First-principles data

rhombohedral Mg3CdSTe3 (R3m, rhombohedral) by B3LYP -> calculated E_g^dir 2.738 eV, Hill-averaged shear modulus G_H 16.45 GPa, VRH Young's modulus 43.16 GPa, elastic stiffness c11 65.94 GPa, elastic stiffness c12 28.39 GPa, elastic stiffness c13 22.82 GPa
VSi2 (Fddd), -1.5% biaxial strain in the (100) plane, other dimensions held by AM05 -> electronic density of states near the Fermi level (within about 0.2 eV) 0.498 states/eV per atom, E(ε) − E(0) 8.945 meV atom⁻¹, average in-plane stress (σ_xx + σ_yy)/2 (tensile > 0) -7.980 GPa